First-principles data

Within r²SCAN, zinc-blende indium antimonide is found to have a bulk modulus B_0 of 44 GPa. Experimentally, it has a bulk modulus of 46.9 GPa. A (0001)-oriented surface of hexagonal Al3BC [P63/mmc] was studied in r²SCAN (remark: may be polar), where its surface formation energy equals 1.8 J m-2. A (110)-oriented surface of chalcopyrite copper gallium sulfide [I-42d] was studied in r²SCAN+rVV10, where its ionisation energy equals 5.5 eV. Mn4FeGe3 [P-31m] was studied in r²SCAN, where its mass density equals 7.39 g/cm³, its energy relative to competing phases equals -6 meV per atom, its atomisation energy per atom equals 3.83 eV per atom and its density of states at the Fermi level equals 0.38 per eV per atom.